DFT results

Task: estimate the HSE06 result for a (110) film of Ta4VMo (about 9 Å thick, with Ti for the outermost V).
Answer: work function 4.89 eV